Computed values

With r2SCAN, we obtain for K2NiF4-type distrontium titanate a bulk modulus B0 of 139 GPa. Calculations on FePt2SbO8 [Imm2] with r²SCAN+U yield a bulk modulus B0 of 235 GPa.